Computed values

Calculations on sodium aluminum molybdate (NaAlMo2O8) (space group C2/c, No. 15) with r²SCAN+rVV10, without spin-orbit coupling, over all directions yield an electron effective mass of 5.10 mₑ. Calculations on CaCN2 (space group R-3m) with HSE06 with spin-orbit coupling where it matters, over all directions yield an electron effective mass of 0.60 mₑ.